crystal & space group & functional & result \\
\hline
zinc metatitanate & P$\bar{1}$, no. 2 & r2SCAN with spin–orbit coupling & VB spin splitting 0.00 meV; spin-splitting coefficient α$_{VB}$ 0.00 eV Å; conduction-band spin splitting Δ$_{c}$ 0.00 meV; conduction band spin splitting parameter α$_{c}$ 0.00 eV Å \\
scandium magnesium oxide Sc$_{6}$Mg$_{2}$O & Fm$\bar{3}$m, no. 225 & r2SCAN meta-GGA & avg. Im ε$_{inter}$ for λ from 800 to 2500 nm 37 \\
ZrFeAs & I4/mmm & r2SCAN meta-GGA & unscreened free-electron (Drude) plasma energy 3.44 eV; minimum unscreened plasma energy over polarizations 3.21 eV; energy of the lowest-lying plasmon 18.83 eV; solar absorptance α$_{s}$ (opaque) 47 %; daylight transmittance of a 10 nm film 23 %; spectral extent of optical hyperbolicity 0.00 eV \\
calcium bismuth gold selenide CaBiAuSe$_{3}$ & P2$_{1}$/m, no. 11 & r2SCAN+rVV10 & ΔH$_{f}$ -0.88 eV atom⁻¹ \\
Ca$_{2}$(BO$_{3}$)Cl & P2$_{1}$/c, no. 14 & r2SCAN meta-GGA & zz component of the B electric-field-gradient tensor in its principal axis system 2.73 ×10²¹ V/m²; (V$_{xx}$ − V$_{yy}$)/V$_{zz}$ at the B site 0.03; magnitude of the B quadrupole coupling constant 2.68 MHz; highest pure quadrupole resonance frequency of boron 1.34 MHz; zz component of the Cl electric-field-gradient tensor in its principal axis system 3.03 ×10²¹ V/m²; (V$_{xx}$ − V$_{yy}$)/V$_{zz}$ at the Cl site 0.99 \\
lithium cadmium hafnium fluoride Li$_{2}$CdHfF$_{8}$ & I$\bar{4}$, no. 82 & r2SCAN meta-GGA & m$_{e}$* in the ab plane 0.74 m0; electron mass parallel to the c-axis 0.80 m0 \\
Gd$_{4}$CoAt$_{5}$ & P$\bar{1}$, no. 2 & r2SCAN+rVV10 & orbital-resolved DOS at E$_{F}$ for Gd 5d (eV⁻¹ per Gd atom) 0.26; orbital-resolved DOS at E$_{F}$ for Gd 4f (eV⁻¹ per Gd atom) 0.017; orbital-resolved DOS at E$_{F}$ for Co 3d (eV⁻¹ per Co atom) 0.011; orbital-resolved DOS at E$_{F}$ for At 6p (eV⁻¹ per At atom) 0.021 \\
indium gallium oxide In$_{7}$GaO$_{12}$ & C2/c, no. 15 & r2SCAN shifted to the HSE06 gap & theoretical blueshift of the absorption onset from the bandgap 0.75 eV; direct absorption onset at α = 10 μm⁻¹ 3.95 eV; direct-transition absorption coefficient α(589 nm) 0.00 per μm; ideal PCE at 0.5 μm absorber thickness (direct transitions only) 2.1 % \\
Pt-Zn-In compound PtZnIn & P$\bar{6}$2m, no. 189 & r2SCAN meta-GGA & bandgap calculated with spin–orbit coupling (SOC) 0.00 eV \\
C$_{10}$H$_{10}$ClN$_{3}$O$_{2}$S & P$\bar{1}$, no. 2 & r2SCAN+rVV10 & effective mass of holes in a direction inclined at 10° to [111] 3.4 m0; m$_{h}$* (29° from a*) 4.1 m0; effective mass of holes in a direction inclined at 17° to [1$\bar{1}$1] 13 m0 \\
BaCaAuSb & F-43m & HSE06 hybrid DFT & theoretical E$_{gap}$ 0.80 eV \\
Pd-Cu compound Pd$_{5}$Cu & Cmmm, no. 65 & r2SCAN meta-GGA & μ$_{0M}$ 0.094 T; spin polarization at the Fermi level -6 % \\